Ta (Im-3m), randomly placed Zr atoms on Ta sites, 12.0 per 100 lattice sites | DFT (PBEsol) | root mean square deviation (RMSD) of atomic positions from the lattice sites 0.07 Å | maximum principal strain relative to the perfect crystal at equal volume, in any cell, ±2 percentage points 0.4 %
CuAl2 (I4/mcm), random substitution of aluminum by silicon, defect-to-lattice-site ratio 11.9:100, corresponding to 18% of the aluminum positions | DFT (PBEsol) | root mean square deviation (RMSD) of atomic positions from the lattice sites 0.06 Å | maximum principal strain relative to the perfect crystal at equal volume, in any cell, ±2 percentage points 1.3 %
TiSi2 (Fddd), random substitution of titanium by silver, defect-to-lattice-site ratio 2.9:100, corresponding to 9% of the titanium positions | DFT (PBEsol) | root mean square deviation (RMSD) of atomic positions from the lattice sites 0.07 Å | maximum principal strain relative to the perfect crystal at equal volume, in any cell, ±2 percentage points 0.5 %
Al (Fm-3m), random substitution of aluminum by antimony, concentration of 12.0 per 100 host sites | DFT (PBEsol) (remark: a cell changed shape, which a film might not allow) | root mean square deviation (RMSD) of atomic positions from the lattice sites 0.21 Å | maximum principal strain relative to the perfect crystal at equal volume, in any cell, ±2 percentage points 3.6 %